Br6CdRbSb (P312, No. 149) by r2SCAN+rVV10 → effective mass of electrons 1.10 m₀
AtNaO6Pt (P312, No. 149) by DFT-r2SCAN → effective mass of electrons 1.40 m₀
MoNbO6V (C2/c, No. 15) by r2SCAN+U → effective mass of electrons 1.10 m₀
Tl2HgSnS4 (I-42m) by r2SCAN+rVV10 → effective mass of electrons 0.57 m₀